First-principles data

Task: estimate the r²SCAN+rVV10 result for BeZnSe2 (No. 122).
Answer: bulk elastic modulus 74 GPa